{"formula": "GaRh2Y3", "sg": "P4/mmm, #123", "xc": "r2SCAN", "spectral width of the indefinite-permittivity range [eV]": 0.00, "⟨ε2^inter⟩ (800–2500 nm)": 38}
{"formula": "Sc4AsS2", "sg": "Cmcm", "xc": "r2SCAN", "spectral width of the indefinite-permittivity range [eV]": 0.00, "⟨ε2^inter⟩ (800–2500 nm)": 31}
{"formula": "La2Mg5Ag5", "sg": "Pmmm", "xc": "r2SCAN", "spectral width of the indefinite-permittivity range [eV]": 0.00, "⟨ε2^inter⟩ (800–2500 nm)": 43}
{"formula": "BiCoSe2", "sg": "R-3m, #166", "xc": "r2SCAN", "spectral width of the indefinite-permittivity range [eV]": 0.58, "⟨ε2^inter⟩ (800–2500 nm)": 17}
{"formula": "Ca2Ga2LaPd4", "sg": "C2/m, #12", "xc": "r2SCAN", "spectral width of the indefinite-permittivity range [eV]": 0.00, "⟨ε2^inter⟩ (800–2500 nm)": 39}
{"formula": "Au4Zn2Sn3", "sg": "C2/m", "xc": "r2SCAN", "spectral width of the indefinite-permittivity range [eV]": 0.00, "⟨ε2^inter⟩ (800–2500 nm)": 66}
{"formula": "Ba2CaLaSe4", "sg": "P2/m, #10", "xc": "r²SCAN+rVV10", "spectral width of the indefinite-permittivity range [eV]": 0.00, "⟨ε2^inter⟩ (800–2500 nm)": 0.73}
{"formula": "Zr3Pt2In3", "sg": "P-62m", "xc": "r2SCAN", "spectral width of the indefinite-permittivity range [eV]": 0.00, "⟨ε2^inter⟩ (800–2500 nm)": 40}
{"formula": "Mg3Pt3Ga2", "sg": "P63/mcm", "xc": "r2SCAN", "spectral width of the indefinite-permittivity range [eV]": 0.00, "⟨ε2^inter⟩ (800–2500 nm)": 59}
{"formula": "NiSb2Sc", "sg": "P4/nmm, #129", "xc": "r2SCAN", "spectral width of the indefinite-permittivity range [eV]": 0.00, "⟨ε2^inter⟩ (800–2500 nm)": 40}
{"formula": "BaCa2Pd", "sg": "Cmcm, #63", "xc": "r2SCAN", "spectral width of the indefinite-permittivity range [eV]": 0.00, "⟨ε2^inter⟩ (800–2500 nm)": 31}
{"formula": "Cu2RuZr3", "sg": "P4/mmm, #123", "xc": "r2SCAN", "spectral width of the indefinite-permittivity range [eV]": 0.00, "⟨ε2^inter⟩ (800–2500 nm)": 38}